Calculated properties

Q: What does r2SCAN give for the hydrogen–calcium complex (H<sub>i</sub>–Ca<sub>Al</sub>) in sapphire (Al<sub>2</sub>O<sub>3</sub>) (charge +1, C1 symmetry, local vibrational mode: the highest of 3, mainly a stretch of O-H) (remark: rough, as the stretch pulls hard on its neighbours)?
A: The harmonic wavenumber ν̃ is 3157 cm^-1, the wavenumber ν̃ in the harmonic approximation for ²H on the defect's H site is 2303 cm^-1 and the ω<sub>harm</sub> (¹⁶O→¹⁸O, one O at 0.99 Å from defect H) is 3146 cm^-1.

Task: estimate the r2SCAN+rVV10 result for HfO<sub>2</sub> in the polar orthorhombic Pca2_1 phase (epitaxially strained to the (001) plane of the polar phase at -2% biaxial strain, in its own lowest-energy orientation) (remark: not checked against measurements).
Answer: computed electronic band gap 4.94 eV

Q: What does transition-state theory on r2SCAN+rVV10 give for the reaction Mo(cht)(CO)3 → Mo(cht)(CO)2* + CO (Mo(cht)(CO)3 = tricarbonyl(cycloheptatriene)molybdenum) on Si(100)-(2×1), with one H on each dimer atom (1.18 nm² cell, gas at 10 Pa) (remark: this method missed its lab check on sticking probabilities; with estimated vibrations)?
A: The Arrhenius activation energy of the reaction from the adsorbed state at 250 °C is 1.57 eV, the log10 of the forward prefactor in s⁻¹ at 250 °C, with the adsorbed state as the initial state is 13.0, the log10[k(250 °C)/s⁻¹] for the adsorbed precursor state reacting is -2.1, the log10 k<sub>r</sub> (reverse reaction, k<sub>r</sub> in s⁻¹) at 250 °C is 7.1 and the log10 of the fraction of impinging molecules that react at 250 °C is -15.6.

Task: estimate the HSE06-D3//r2SCAN+rVV10 result for AlMe3 adsorbed on amorphous Si3N4 with 4.3 F and 4.3 NH per nm² (not dissociated, surface concentration 0.86E14 cm-2) (remark: not checked against measurements; one small patch, and a learned potential made the glass; the surface is metastable, as it has a lower form).
Answer: binding energy relative to ½ Al2Me6(g) (negative = more stable than the free dimer) -0.65 eV

Q: What does PBE0-D3(BJ) give for gaseous F2?
A: The dipole moment (magnitude) is 0.00 D, the HOMO energy is -11.63 eV, the computed HOMO–LUMO energy gap is 8.30 eV, the zero-point vibration energy is 6.6 kJ mol⁻¹ and the S° at 298 K is 202 J/(mol K).

Q: What does PBEsol ΔSCF on r2SCAN+rVV10 geometries give for a C atom (in C2H8NSi; bonded to 3 H and N; one of 2 alike) of the adsorbed product of the step O-SiH(NMe2)2* → O-SiH2(NMe2)* + MeN=CH2 (earlier: SiH(NMe2)3 binds at O-H and loses NMe2 as HNMe2) on amorphous SiO<sub>2</sub> with 4.1 OH groups/nm² (adsorbate coverage of 0.69 per nm²) (remark: not checked against measurements; one small patch, and a learned potential made the glass; the surface is metastable, as it has a lower form; the product may have lower forms)?
A: The ΔBE(C 1s) vs. C bonded to 3 H and N in SiH(NMe2)3(g) is 0.24 eV.

Q: What does PBEsol + Boltzmann transport with a constant relaxation time give for Ba<sub>2</sub>PdP<sub>3</sub> [P2<sub>1</sub>/c] (relaxed using the r2SCAN functional, a the shortest axis and c the longest) (remark: the same calculation in r2SCAN missed its lab check on Hall coefficients for a constant mean free path; without dispersion, so weakly bound layers or chains may lie too far apart; a component's sign depends on the scattering that is assumed; so anisotropic that a polycrystal's value can lie far from the mean)?
A: The ordinary Hall coefficient R<sub>0</sub> in the weak-field limit at 295 K, averaged over directions (negative for electron-like carriers) is 13.1 ×10⁻¹⁰ m³/C.

Task: estimate the rev-vdW-DF2 result for N(CH<sub>3</sub>)<sub>2</sub>* on Al-terminated θ-CuAl<sub>2</sub>(001) (surface cell area 1.46 nm²).
Answer: work function at an adsorbate density of 0.7 nm⁻² 3.62 eV, mean net charge per adsorbate from Bader analysis, coverage 0.7 per nm² -0.94 e, work function at an adsorbate density of 1.4 nm⁻² 3.34 eV, mean net charge per adsorbate from Bader analysis, coverage 1.4 per nm² -0.93 e, work function at an adsorbate density of 2.1 nm⁻² 3.03 eV and mean net charge per adsorbate from Bader analysis, coverage 2.1 per nm² -0.95 e

Task: estimate the RPBE result for an Ti-terminated rock-salt TiN(111) barrier layer of 7 atomic planes between fcc Al(111) leads (listed from the bottom up, strained by up to 3.7%, close-packed rows parallel, the two leads twinned) (remark: the same calculation in r2SCAN missed its lab check; an idealized interface).
Answer: W<sub>a</sub> of the upper Al/TiN interface 3.63 J/m2

Q: What does ωB97M-V without VV10//ωB97X-D3(BJ) give for gaseous AlFI2 (name: fluorodiiodoaluminium) (remark: not checked against measurements)?
A: The mean static electronic polarizability volume α′ is 13.7 Å³.

Q: What does rev-vdW-DF2 give for near-surface diffusion of atomic B into the Mo(110) slab (θ_B = 1.8 atoms/nm², lowest surface minimum → lowest subsurface minimum ≤ 2.15 Å deep) (remark: not checked against measurements)?
A: The ZPE-uncorrected overall barrier is 1.04 eV, the zero-point energy correction to the barrier is -0.01 eV and the prefactor of the rate constant at 300 °C is 5.2e+12 s⁻¹.

Task: estimate the PBEsol result for adsorbed atomic N on the (111) surface of Cu [Fm-3m] (unreconstructed, with the B step (close-packed, with a triangular microfacet), on the vicinal (332) surface with terraces 11.7 Å wide, one N per 7.6 Å of step, with N at the step, bonded to 1 Cu of the step's edge, 1 Cu of the terrace and 2 Cu of the step's foot) (remark: converged only to about 0.04 eV).
Answer: work function change relative to the clean surface 0.14 eV

Task: estimate the HSE06 on r2SCAN geometries result for a Zn atom (bonded to 4 O; 3.10 Å from the defect) at interstitial H (charge -1; as H on metal; nearest metals Ga at 1.6 Å, In at 2.9 Å, Zn at 2.9 Å, In at 3.1 Å and Zn at 3.1 Å) in amorphous InGaZnO4 of low density (4.75 g/cm³) (remark: such values missed their lab check; a learned potential made the glass; the structure isn't a minimum in HSE06; usually not the lowest form at this charge; includes a lasting rearrangement of the glass).
Answer: electric quadrupole interaction constant C_Q(⁶⁷Zn) 18.5 MHz

Task: estimate the r2SCAN-D4//ωB97X-D3(BJ) result for the gas-phase dissociative electron attachment e⁻ + FeCpH → FeH⁻ + Cp (remark: not checked against measurements).
Answer: thermochemical threshold at 0 K 2.76 eV

Q: What does HSE06+rVV10 on r2SCAN+rVV10 geometries give for one Ir atom on free-standing pristine monolayer 1H-MoS2, at 4% biaxial tension (where it lands, in a periodic sheet of 81 atoms)?
A: The HOMO energy relative to the vacuum level on the atom's side is -5.88 eV and the energy of the lowest unoccupied state referenced to the atom-side vacuum level is -5.00 eV.

Task: estimate the CCSD(T)//ωB97X-D3(BJ) result for the electron-impact fragmentation of H<sub>2</sub>Se gas into the cation SeH⁺ and the atomic anion H⁻ (remark: not checked against measurements).
Answer: thermochemical threshold at 0 K 12.32 eV

Task: estimate the B3LYP-D4/C-PCM result for the intermediate in the aqueous cleavage of the Si-N bond of Si(OH)3-NHSiH3 (a cluster model of silicon nitride) by acetic acid (3 further explicit waters, etchant at 1 mol/L, associative path; at this point: adduct).
Answer: silicon–nitrogen separation along the bond to the leaving group 1.976 Å

Q: What does CCSD(T)//PBE0-D3(BJ) give for the gas-phase reaction cyclo[CH2CH2CH2CH2CHCH] → chd + H2 (chd: 1,3-cyclohexadiene) (remark: not checked against measurements)?
A: The heat of reaction, ΔH, at 298 K is 112.6 kJ mol⁻¹.

Q: What does rev-vdW-DF2 give for Ni(iPr-amd)2 adsorbed on Ni/Si-terminated NiSi(111) (iPr-amd: N,N'-diisopropylacetamidinate)?
A: The shortest Ni–Si bond length between adsorbate and surface is 2.21 Å, the nearest-neighbor distance from adsorbate Ni to surface Ni is 2.68 Å, the shortest N–Si bond length between adsorbate and surface is 1.82 Å, the r<sub>max</sub>(C–C), adsorbate-internal bonds is 1.54 Å, the longest Ni-N bond length in the adsorbate is 2.29 Å and the longest C-N bond length in the adsorbate is 1.50 Å.

Task: estimate the B2GP-PLYP-D3(BJ)//ωB97X-D3(BJ) result for the gas-phase dissociative ionization e⁻ + Rh(NH2)(chd) → Rh(NH2)⁺ + chd + 2 e⁻ (chd: 1,3-cyclohexadiene) (remark: not checked against measurements).
Answer: thermochemical threshold at 0 K 10.95 eV

Q: What does r2SCAN give for the O atom (of those within 4 Å) whose 1s level changes most at an O vacancy (charge 0) in amorphous In-Zn mixed oxide with a molar In-to-Zn ratio of 1:3 (remark: such values missed their lab check; a learned potential made the glass; most sites may ionize in a larger cell; some sites aren't minima in HSE06; some sites include a lasting rearrangement of the glass)?
A: The size of the quadrupole coupling C_Q of ¹⁷O (mean over the 3 sites where it's bonded to 4 Zn) is 2.31 MHz.

Q: What does r2SCAN ΔSCF on r2SCAN+rVV10 geometries give for a C atom (in C3H9Si; bonded to 3 H and Si; one of 3 alike) of reacted SiMe3Cl (split into C3H9Si (on O) and Cl (with no bond to the surface)) on OH- and H-passivated Ge(100)-2×1 (one of each per dimer, OH lining one side of the row and H the other) (adsorbate coverage of 0.78 per nm²) (remark: its lab check passed, but had no case like this; other products may be lower)?
A: The C 1s core-electron binding energy (CEBE) from the adsorbate-free substrate's vacuum level on a scale anchored to one measured line is 289.13 eV.

Task: estimate the ωB97M-V//ωB97X-D3(BJ) result for the reaction POCl<sub>2</sub>⁺(g) → POCl(g) + Cl⁺(g) (remark: not checked against measurements).
Answer: 0 K dissociation energy 5.72 eV

Q: What does ωB97X-D3(BJ) give for an intermediate of the gas-phase ligand exchange Rh(C2H4)2(acac) + AlH3 → RhH(C2H4)2 + AlH2(acac) (singlet, with both the old and the new bonds; acac: acetylacetonate)?
A: The Rh–O distance (bond broken in the reaction) is 2.35 Å, the Mayer bond order of the Rh–O bond broken in the reaction is 0.15, the Al–H distance (bond broken in the reaction) is 1.77 Å, the Mayer bond order of the Al–H bond broken in the reaction is 0.47, the Rh–H distance (bond formed in the reaction) is 1.66 Å and the Mayer bond order of the Rh–H bond formed in the reaction is 0.47.